First-principles data

With r2SCAN, we obtain for the (010) surface of HfTiZnN (space group Cmcm) a surface formation energy of 1.73 J/m².
Calculations on the (102) surface plane of chalcopyrite copper aluminium disulphide with r2SCAN yield a surface formation energy of 0.71 J/m².
With r2SCAN+D4, we obtain for the (10-2) surface plane of C12N2Br2F8 (space group P2_1/c) a surface formation energy of 0.16 J/m².
With r2SCAN+rVV10, we obtain for the (110) surface of NaZn2GaSe4 (space group I-4) (remark: perhaps lowered by a distortion) a surface formation energy of 0.46 J/m².
With r2SCAN, we obtain for the (100) surface of AgGa2Te3I (space group P1) (remark: may be polar) a surface formation energy of 0.28 J/m².
With r2SCAN, we obtain for the (210) surface of antiperovskite Sc3InN (space group Pm-3m) a surface formation energy of 1.85 J/m².
Experiment gives BaF2 (Fm-3m) a surface energy of 0.28 J/m² (single crystal, solid-vapour). Calculations on the (331) surface of cubic BaF2 (space group Fm-3m) with r2SCAN+rVV10 yield a surface formation energy of 0.55 J/m².
Calculations on the (01-11) surface plane of Sc3ZnGa2 (space group P-3m1) with r2SCAN yield a surface formation energy of 1.46 J/m².
With r2SCAN, we obtain for the (103) surface plane of Ag2BeSiSe4 (space group I-4) a surface formation energy of 0.45 J/m².
With r2SCAN+rVV10, we obtain for the (30-31) surface of CsMgI3 (space group P63/mmc) a surface formation energy of 0.19 J/m².
With r2SCAN+rVV10, we obtain for the (041) surface plane of Th2Cu2Sn (space group Cmmm) a surface formation energy of 1.43 J/m².
With r2SCAN+rVV10, we obtain for the (110) surface plane of ZrAsS (space group P4/nmm) a surface formation energy of 0.73 J/m².
With r2SCAN, we obtain for the (210) surface plane of Zr2MoIn (space group Fm-3m) a surface formation energy of 1.89 J/m².
With r2SCAN, we obtain for the (100) surface plane of NaCl-type lanthanum monobismuthide a surface formation energy of 0.51 J/m².
With r2SCAN+rVV10, we obtain for the (001) surface of AgCd2InS4 (space group Cm) (remark: may be polar) a surface formation energy of 0.63 J/m².
With r2SCAN, we obtain for the (011) surface of Zr3ZnN (space group Cmcm) a surface formation energy of 1.86 J/m².
Calculations on the (210) surface plane of cubic perovskite strontium chromite with r2SCAN yield a surface formation energy of 0.96 J/m².
Calculations on the (102) surface of PtS (space group P42/mmc) with r2SCAN (remark: may be polar) yield a surface formation energy of 1.19 J/m².
With r2SCAN, we obtain for the (312) surface of CaAg2Cd9 (space group I41/amd) a surface formation energy of 0.75 J/m².
Calculations on the (112) surface plane of BiCu3Se4 (space group I-42m) with r2SCAN yield a surface formation energy of 0.32 J/m².
With r2SCAN, we obtain for the (100) surface plane of BaAg2O2 (space group I4_1/amd) (remark: may be polar) a surface formation energy of 0.74 J/m².
Calculations on the (110) surface plane of ZnBeO2 (space group I-42d) with r2SCAN yield a surface formation energy of 1.32 J/m².
With r2SCAN, we obtain for the (10-1) surface of InSiS3 (space group P1) (remark: perhaps lowered by a distortion) a surface formation energy of 0.40 J/m².
With r2SCAN+rVV10, we obtain for the (100) surface of Cs2TeSe4 (space group C2/m) a surface formation energy of 0.28 J/m².
Calculations on the (110) surface plane of Ba2Sb2O7 (space group Imma) with r2SCAN yield a surface formation energy of 0.86 J/m².
With r2SCAN+rVV10, we obtain for the (101) surface of gibbsite Al(OH)3 (space group P21/c) a surface formation energy of 0.62 J/m².
With r2SCAN, we obtain for the (010) surface of C49 TiSi2 (space group Cmcm) a surface formation energy of 1.80 J/m².
With r2SCAN+rVV10, we obtain for the (111) surface of La2NiGa (space group Amm2) (no spin) a surface formation energy of 1.03 J/m².
With r2SCAN, we obtain for the (100) surface of Hf4NiGa (space group P4/mcc) a surface formation energy of 2.05 J/m².
With r2SCAN, we obtain for the (0001) surface plane of FeCo3Al2 (space group P-3m1) a surface formation energy of 2.53 J/m².
Calculations on the (011) surface plane of pyrazine (C4H4N2) with r2SCAN+rVV10 yield a surface formation energy of 0.13 J/m².
Calculations on the (010) surface plane of cryolite-type Na3ScCl6 with r2SCAN yield a surface formation energy of 0.25 J/m².